DFT results

1. WCrPt$_2$ (Pmm2): r2SCAN enthalpy of formation -0.26 eV per atom
2. CsBiSe$_2$ (R-3m): PBE enthalpy of formation -0.78 eV per atom
3. Li3AgS2 (I-42d): r²SCANh enthalpy of formation -1.18 eV per atom
4. LaLuSc$_2$O$_6$ (P2$_1$/m): r2SCAN enthalpy of formation -3.80 eV per atom
5. Pt$_2$TeI$_6$ (P-1): r²SCAN+D4 enthalpy of formation -0.16 eV per atom
6. FeNbCl$_6$ (P-1): r²SCAN+U+rVV10 enthalpy of formation -1.34 eV per atom
7. K$_3$Mo$_4$O$_{12}$ (P4/mmm): r2SCAN enthalpy of formation -2.20 eV per atom
8. ThRu2Sn (Fm-3m): r2SCAN enthalpy of formation -0.40 eV per atom
9. Ba$_3$Pb$_3$V$_4$O$_{16}$ (P1): r2SCAN enthalpy of formation -2.60 eV per atom
10. ScPt$_2$Al$_4$ (P4/mmm): PBE enthalpy of formation -0.92 eV per atom
11. Pb2Th5O11F2 (Imm2): r2SCAN enthalpy of formation -3.61 eV per atom
12. ζ-Ta$_4$C$_3$ (R-3m): PBE enthalpy of formation -0.63 eV per atom
13. MgFe$_3$Ge$_2$ (P6/mmm): PBE enthalpy of formation -0.06 eV per atom
14. NaAcO$_2$ (C2/c): r2SCAN enthalpy of formation -2.76 eV per atom
15. RbCu2O3 (I41/amd): r2SCAN enthalpy of formation -0.96 eV per atom
16. HgMoTe (P6$_3$/mmc): r²SCAN+rVV10 enthalpy of formation -0.12 eV per atom
17. PtSnS (R3): r²SCAN+rVV10 enthalpy of formation -0.68 eV per atom
18. Ta2Ru3Pd3 (Pmmm): r2SCAN enthalpy of formation -0.32 eV per atom
19. Ba$_5$PdZn$_4$ (P-1): r2SCAN enthalpy of formation -0.26 eV per atom
20. Y$_3$Co$_{13}$B$_2$ (P6/mmm): r2SCAN enthalpy of formation -0.16 eV per atom
21. KNaCdTe$_2$ (P2/m): r2SCAN enthalpy of formation -1.00 eV per atom
22. B2 FeCo: PBE enthalpy of formation -0.07 eV per atom
23. LiCdP$_7$ (P321): r2SCAN enthalpy of formation -0.20 eV per atom
24. CrVO$_4$ (C2/m): r²SCAN+U enthalpy of formation -2.32 eV per atom